Simulation summary

AgCaSrTe$_3$ (space group Cmcm, no. 63)
functional: r2SCAN+rVV10
Ca quadrupolar coupling constant C$_Q$ (absolute value): 0.455 MHz
highest zero-field quadrupole resonance frequency of the Ca nuclei: 0.098 MHz